Calculated properties

With HSE06, we obtain for a neutral palladium vacancy defect (v_{Pd}) in Ca₃Pd₂Ag₇ [#12] (pure-element reservoirs, 36-atom supercell) (remark: doubtful: it includes the strain energy of another functional's geometry) a ΔE_f of 1.17 eV.
With SevenNet-l3i5 (machine-learned potential), we obtain for a (11-20) slab of LaSc₂NO₂ [#164] (slab thickness = 8.0 Å) a specific surface energy of 1.09 J m⁻².
Calculations on Pb substituting for In in InGa2AlP4 [Pm] (1 in 4) with rev-vdW-DF2 (remark: doubtful: it includes the strain energy of another functional's geometry) yield a substitution energy of 1.67 eV.
With r2SCAN, we obtain for a (10-10) slab of Ti₂PtAl₃ [#194] (slab thickness = 4.5 Å) (remark: doubtful: it includes the strain energy of another functional's geometry) a specific surface energy of 1.75 J m⁻².
Calculations on ordered Cd₀.₄Zn₀.₆Se [#119] with HSE06 yield a unit-cell parameter a of 4.139 Å, a cell parameter along the c axis of 29.62 Å, a ρ_calc of 5.339 g/cc, a mean nearest-neighbor separation of 2.530 Å and a minimum nearest-neighbour distance of 2.484 Å.
Calculations on a neutral lanthanum antisite on the thallium site (La_{Tl}) (next to 8 La and 2 Tl) in La₅Tl₃ [#15] (in the thallium-rich limit, using a cell of 32 atoms) with r2SCAN yield a ΔE_f of 2.09 eV.
Calculations on a neutral Cu-on-Al antisite in TiIrCuAl [F-43m] (32-atom cell, from the pure elements) with PET-OMAD-S (machine-learned potential) yield a ΔE_f of 1.43 eV.
Calculations on a (100) slab of BaMg₂As₂ [#139] (slab thickness = 4.3 Å) with HSE06 yield a mean nearest-neighbor separation of 2.696 Å, a z_max − z_min of the slab's atomic positions of 3.705 Å and a minimum nearest-neighbour distance of 2.565 Å.
Calculations on Au₃InSbBi [#11] with PBEsol yield an E_f of -0.07 eV per atom.
With r2SCAN, we obtain for Li substituting for Cu (4-fold site) in Ba2MgCu3Sb4 [C222] (1 in 9) a substitution energy of -1.36 eV.
With r²SCAN+SOC, we obtain for vanadium substituting for titanium in Ti₆Ir₇Al₁₆ [#225] (site fraction 1/6) an average DOS within approximately ±0.4 eV of the Fermi level of 0.411 states/eV per atom.
Calculations on CoAu₃Al₆ [#156] with LDA yield an average DOS within approximately ±0.2 eV of the Fermi level of 0.218 states/eV per atom.